Calculated properties

WC run on Sr2CrNbO6 (C2/m), at 2 GPa (remark: not the ground state) finished: maximum local spin moment = 2.537 μ_B